DFT results

Within HSE06 ΔSCF on r2SCAN+rVV10 geometries, a Si atom (in a molecule with no bond to the surface; bonded to N and 3 C) of intact adsorbed SiMe3(NMe2) on amorphous Si3N4 bearing 4.3 NH2 groups and 4.3 NH groups per square nanometer (0.86 nm⁻² coverage) (remark: its lab check passed, but had no case like this; one small patch, and a learned potential made the glass; the surface is metastable, as it has a lower form) is found to have a core-level Si 2p3/2 binding energy (from the vacuum level of the adsorbate-free surface, calibrated to one measured line) of 105.28 eV and a core-level Si 2p3/2 binding-energy shift (relative to the substrate's own line) of 0.01 eV.
A Si atom (in SiH4, which has no bond to the surface; bonded to 4 H) of reacted Si2H6 (split into H4Si (with no bond to the surface) and FH2Si (with F from the slab, on Si)) on silicon (100) surface in the 2×1 reconstruction with one fluorine atom bonded to each dimer atom (0.85 nm⁻² coverage) was studied in r2SCAN ΔSCF on r2SCAN+rVV10 geometries (remark: its lab check passed, but had no case like this; other products may be lower), where its core-level Si 2p3/2 binding energy (from the vacuum level of the adsorbate-free surface, calibrated to one measured line) equals 106.53 eV, its core-level Si 2p3/2 binding-energy shift (relative to the substrate's own line) equals 0.98 eV, its initial-state part of the Si 2p3/2 shift (relative to the substrate's own line) equals -1.17 eV and its final-state (screening) part of the Si 2p3/2 shift (relative to the substrate's own line) equals 2.15 eV.
Within r2SCAN ΔSCF on r2SCAN+rVV10 geometries, a surface Si atom (bonded to 3 Ge, and to Zr of the adsorbate; level with the adsorbate-free surface's top heavy atom) beside the adsorbed product of the step Si-H* + ZrCl4 → Si-ZrCl3* + HCl on Si0.5Ge0.5(100)-(2×1), with one H on each dimer atom (coverage 0.82 per nm²) (remark: its lab check passed, but had no case like this; one random arrangement of the alloy; the product may have lower forms) is found to have a core-level Si 2p3/2 binding energy (from the vacuum level of the adsorbate-free surface, calibrated to one measured line) of 103.65 eV, a core-level Si 2p3/2 binding-energy shift (relative to the substrate's own line) of -0.30 eV, an initial-state part of the Si 2p3/2 shift (relative to the substrate's own line) of -0.31 eV and a final-state (screening) part of the Si 2p3/2 shift (relative to the substrate's own line) of 0.01 eV.
A Si atom (in C2H8NSi; bonded to 2 H and N, and to O of the surface) of the adsorbed product of the step O-SiH2(NEt2)* → O-SiH2(NHEt)* + CH2=CH2 (earlier: SiH2(NEt2)2 binds at O-H and loses NEt2 as HNEt2) on a-SiO2 functionalized with OH at 4.1 groups/nm² (0.69 nm⁻² coverage) was studied in r2SCAN ΔSCF on r2SCAN+rVV10 geometries (remark: its lab check passed, but had no case like this; one small patch, and a learned potential made the glass; the surface is metastable, as it has a lower form; the product may have lower forms), where its core-level Si 2p3/2 binding energy (from the vacuum level of the adsorbate-free surface, calibrated to one measured line) equals 107.54 eV, its core-level Si 2p3/2 binding-energy shift (relative to the substrate's own line) equals -1.32 eV, its initial-state part of the Si 2p3/2 shift (relative to the substrate's own line) equals -1.38 eV and its final-state (screening) part of the Si 2p3/2 shift (relative to the substrate's own line) equals 0.06 eV.
Within PBEsol ΔSCF on r2SCAN+rVV10 geometries, a Si atom (bonded to 3 H and N, and to 2 Cu of the surface) of intact adsorbed SiH3(NMe2) on bare Cu(111) (coverage 1.14 per nm²) (remark: its lab check passed, but had no case like this) is found to have a core-level Si 2p3/2 binding energy (from the Fermi level, calibrated to one measured line) of 100.58 eV.
Within PBEsol ΔSCF on r2SCAN+rVV10 geometries, a surface Si atom (bonded to 3 Co and 3 Si, and to O of the adsorbate; 0.1 Å below the adsorbate-free surface's top heavy atom; one of 3 alike) beside intact adsorbed Ti(OMe)4 on CoSi2(111) without adsorbates, its outer trilayer consisting of one Co plane between two Si planes (0.91 nm⁻² coverage) (remark: its lab check passed, but had no case like this) is found to have a core-level Si 2p3/2 binding energy (from the Fermi level, calibrated to one measured line) of 99.86 eV and a core-level Si 2p3/2 binding-energy shift (relative to the substrate's own line) of 0.28 eV.
A Si atom (bonded to 4 H, and to O of the surface) of intact adsorbed SiH4 on pristine monoclinic HfO2(-111) (0.76 nm⁻² coverage) was studied in PBEsol ΔSCF on r2SCAN+rVV10 geometries (remark: its lab check passed, but had no case like this; at best metastable, as a reacted form is lower), where its core-level Si 2p3/2 binding energy (from the vacuum level of the adsorbate-free surface, calibrated to one measured line) equals 105.68 eV.
A Si atom (bonded to 3 H and N, and to O of the surface) of intact adsorbed trisilylamine on pristine monoclinic ZrO2(-111) (0.75 nm⁻² coverage) was studied in r2SCAN ΔSCF on r2SCAN+rVV10 geometries (remark: its lab check passed, but had no case like this; at best metastable, as a reacted form is lower), where its core-level Si 2p3/2 binding energy (from the vacuum level of the adsorbate-free surface, calibrated to one measured line) equals 105.70 eV.
A Si atom (bonded to 3 H and N, and to N of the surface) of intact adsorbed SiH3(NiPr2) on bare, distorted (100) surface of cubic TaN (0.65 nm⁻² coverage) was studied in r2SCAN ΔSCF on r2SCAN+rVV10 geometries (remark: its lab check passed, but had no case like this; the thin slab distorts; the surface is metastable, as it has a lower form; the slab is probably too thin, so it may be 0.4 eV off; at best metastable, as a reacted form is lower), where its core-level Si 2p3/2 binding energy (from the Fermi level, calibrated to one measured line) equals 101.79 eV.
Within PBEsol ΔSCF on r2SCAN+rVV10 geometries, a Si atom (in SiH3; bonded to 3 H, and to O and Cu of the surface) of reacted SiH4 (split into SiH3 (on Cu and O) and H (on Cu)) on bare Cu2O(111) (coverage 0.81 per nm²) (remark: its lab check passed, but had no case like this; another termination may be more stable; the surface is metastable, as it has a lower form; includes a rearrangement of the slab; other products may be lower) is found to have a core-level Si 2p3/2 binding energy (from the vacuum level of the adsorbate-free surface, calibrated to one measured line) of 106.27 eV.